First-principles data

| formula | system | theory | remark | result |
|---|---|---|---|---|
| HF + Al(OH)2(AsH2)(H2O) → AsH3 + AlF(OH)2(H2O) (in water) | un-ionized molecules at 1 M in pure water, without explicit solvation | ωB97M-V/C-PCM//B3LYP-D4 | checked against only a few measurements | Gibbs energy of reaction at 25 °C -138.8 kJ/mol |
| aqueous reaction HF + H12Si6 (SMILES [SiH2]1[SiH2][SiH2][SiH2][SiH2][SiH2]1) → SiH2F(SiH2SiH2SiH2SiH2SiH3) | un-ionized molecules at 1 M in pure water, without explicit solvation | LC-ωPBE-D3(BJ)/SMD//B3LYP-D4 | checked against only a few measurements; the continuum hydrates HF too weakly | Gibbs energy of reaction at 25 °C -57.6 kJ/mol |
| solution-phase reaction H3PO4 + Si(OH)3(OIn(OH)2(H2O)) = P(O)(OH)2(OIn(OH)2(H2O)) + Si(OH)4 (forward direction, solvent: water) | un-ionized molecules at 1 M in pure water, without explicit solvation | ωB97M-V/C-PCM//B3LYP-D4 | checked against only a few measurements | Gibbs energy of reaction at 25 °C -19.9 kJ/mol |
| HOCl + SiH(SiH3)(OSiH3)2 → HCl + SiH(OSiH3)3 (in water) | un-ionized molecules at 1 M in pure water, without explicit solvation | ωB97M-V/SMD//B3LYP-D4 | checked against only a few measurements | Gibbs energy of reaction at 25 °C -467.6 kJ/mol; electronic energy of reaction -475.6 kJ/mol |
| H2O2 + Al(OH)2(NHAlCl2(H2O))(H2O) = AlCl2(OOH)(H2O) + Al(OH)2(NH2)(H2O) (aqueous, left to right) | un-ionized molecules at 1 M in pure water, without explicit solvation | r2SCAN-D4/SMD//B3LYP-D4 | checked against only a few measurements | Gibbs energy of reaction at 25 °C -7.9 kJ/mol |
| aqueous reaction H3PO4 + Sn(OH)3(OSnF(OH)2) → SnF(OH)2(OP(O)(OH)2) + Sn(OH)4 | un-ionized molecules at 1 M in pure water, without explicit solvation | r2SCAN-D4/SMD//B3LYP-D4 | checked against only a few measurements | Gibbs energy of reaction at 25 °C -4.2 kJ/mol |
| CH3C(O)OOH + SiH(NH2)2(SiH3) → CH3COOH + SiH(NH2)2(OSiH3) (in water) | un-ionized molecules at 1 M in pure water, without explicit solvation | r2SCAN-D4/SMD//B3LYP-D4 | checked against only a few measurements | Gibbs energy of reaction at 25 °C -528.1 kJ/mol |
| H2O2 + AlCl2(PH2)(H2O) → H2O + AlCl2(OPH2)(H2O) (in water) | un-ionized molecules at 1 M in pure water, without explicit solvation | PBE0-D3(BJ)/SMD//B3LYP-D4 | checked against only a few measurements | Gibbs energy of reaction at 25 °C -387.7 kJ/mol |
| reaction CH3C(O)OOH + Si(OH)3(Si(GeH3)(SiH3)2) ⟶ CH3COOH + Si(OH)3(OSi(GeH3)(SiH3)2) (aqueous) | un-ionized molecules at 1 M in pure water, without explicit solvation | PBE0-D3(BJ)/SMD//B3LYP-D4 | checked against only a few measurements | Gibbs energy of reaction at 25 °C -488.5 kJ/mol |